Compound & Symmetry & System & Functional & Remark & Result \\
\hline
α-quartz SiO$_2$ & - & point defect $\mathrm{Ag_{Si}}$, charge -2, spin 1/2, about C2 symmetry, nucleus: O with 2 Si at 1.59 to 1.64 Å, 4.67 Å from the atom with the most spin, mean of 2 alike & HSE06 hybrid DFT & - & isotropic ¹⁷O hyperfine coupling a -3.30 MHz; axial ¹⁷O hyperfine coupling b (A∥ = a + 2b) -0.54 MHz; quadrupole coupling eQVzz/h of ¹⁷O -5.27 MHz; field-gradient asymmetry η 0.24; net spin on the atom (in its Voronoi cell) 0.003 electrons; net p spin on the atom (in its PAW sphere) 0.002 electrons \\
alpha-Al$_2$O$_3$ & - & point defect $\mathrm{Fe_{Al}}$, charge -1, spin 2, about C1 symmetry, nucleus: O with 3 Al at 1.81 to 1.93 Å and 1 Fe at 2.14 Å, 2.14 Å from the atom with the most spin, mean of 3 alike & HSE06 hybrid DFT & - & isotropic ¹⁷O hyperfine coupling a -10.2 MHz; axial ¹⁷O hyperfine coupling b (A∥ = a + 2b) -2.22 MHz; quadrupole coupling eQVzz/h of ¹⁷O 2.54 MHz; field-gradient asymmetry η 0.66; net spin on the atom (in its Voronoi cell) 0.046 electrons; net s spin on the atom (in its PAW sphere) 0.005 electrons \\
monoclinic HfO$_2$ & P2$_1$/c & point defect $\mathrm{Ru_{Hf}}$, charge +2, spin 1, about C1 symmetry, nucleus: O with 1 Ru at 2.11 Å, 3 Hf at 2.21 to 2.29 Å and 2 O at 2.38 to 2.39 Å, 2.11 Å from the atom with the most spin & PBEsol on HSE06 geometries & - & isotropic ¹⁷O hyperfine coupling a 0.44 MHz; axial ¹⁷O hyperfine coupling b (A∥ = a + 2b) 2.59 MHz; quadrupole coupling eQVzz/h of ¹⁷O -6.23 MHz; net spin on the atom (in its Voronoi cell) -0.004 electrons \\
m-ZrO$_2$ & - & point defect $\mathrm{C_{O}}$, charge +2, spin 1, on the O site with 3 Zr at a mean 2.09 Å, about C1 symmetry, nucleus: O with 1 C at 1.32 Å and 2 Zr at 2.19 to 2.23 Å, 1.32 Å from the atom with the most spin & PBEsol on HSE06 geometries & this charge is never the stable one; the ground state is unsure & isotropic ¹⁷O hyperfine coupling a -5.17 MHz; axial ¹⁷O hyperfine coupling b (A∥ = a + 2b) 10.4 MHz; quadrupole coupling eQVzz/h of ¹⁷O -4.89 MHz; net spin on the atom (in its Voronoi cell) 0.262 electrons \\
beta-Ga2O3 & C2/m & Mg on Ga's site, charge 0, spin 1/2, on the Ga site with 6 O at a mean 2.00 Å, about C1 symmetry, nucleus: O with 3 Ga at 1.84 to 1.96 Å, 3.05 Å from the atom with the most spin & DD-PBE0 on HSE06 geometries & - & isotropic ¹⁷O hyperfine coupling a -3.79 MHz; axial ¹⁷O hyperfine coupling b (A∥ = a + 2b) -3.64 MHz; quadrupole coupling eQVzz/h of ¹⁷O 4.74 MHz; net spin on the atom (in its Voronoi cell) 0.018 electrons \\
InGaZnO$_4$ & P2/m & point defect $\mathrm{Pt_{Ga}}$, Ga and Zn ordered in rows, charge 0, spin 1/2, about Cs symmetry, nucleus: O with 2 Zn at 1.97 Å, 1 Ga at 2.02 Å and 1 Pt at 2.18 Å, 2.18 Å from the atom with the most spin & r2SCAN on HSE06 geometries & in a test radical the isotropic part was over 25% off the all-electron value & isotropic ¹⁷O hyperfine coupling a -113 MHz; axial ¹⁷O hyperfine coupling b (A∥ = a + 2b) -38.3 MHz \\